Compound  Space group  Case  Theory  Volume [Å³ per atom]
ordered Sn₀.₅Si₀.₅O₂  P2₁, No. 4  at 7.5 GPa  PET-OMat-S (machine-learned potential)  12.0